Simulation summary

According to PET-MAD-S 1.6 (machine-learned potential), a neutral H interstitial in Sc2AlN3 in C2/m (36-atom cell, from the pure elements) has a defect formation energy of 1.13 eV.

At the PBE level, a neutral Ge vacancy (site 4 of 4) in ordered Sn0.125Ge0.4375Si0.4375 in #5 (32-atom supercell, referenced to the pure elements) (remark: doubtful: it includes the strain energy of another functional's geometry) shows a defect formation energy of 1.72 eV.

At the LDA level, a neutral Sn vacancy (site 1 of 4) in ordered SnS0.25Se1.75 in #6 (24-atom supercell, referenced to the pure elements) shows a defect formation energy of 2.46 eV.

According to PBEsol, a neutral H interstitial in beta-ZrSi in Cmcm (24-atom cell, Si-rich) has a defect formation energy of -0.04 eV.